Computed values

r2SCAN, with a core hole predicts that ZrSnO4 (P2/c) (element: O) has a mean O 1s binding energy with a core hole of 527.90 eV and a range of the O 1s binding energies over the sites of 0.16 eV.
r2SCAN, with a core hole predicts that monoclinic lanthanum oxyorthosilicate (element: O) has a mean O 1s binding energy with a core hole of 528.14 eV and a range of the O 1s binding energies over the sites of 1.49 eV.